YPdGa2 (space group Cmcm), (010) surface, 10.0 Å film
functional: r2SCAN+D3(BJ)
surface energy γ: 1.49 J/m2

TaCu (space group P4/nmm), (110) surface, 7.9 Å film
functional: PBEsol
calculated Eg: 0.00 eV